Si₂GeC (#115) was studied in PET-MAD-S 1.6 (machine-learned potential) (remark: doubtful: the cell and its end members may not have kept one structure), where its enthalpy of mixing ΔH_mix from the F4̄3m end members SiGe and SiC equals 437.4 meV/atom.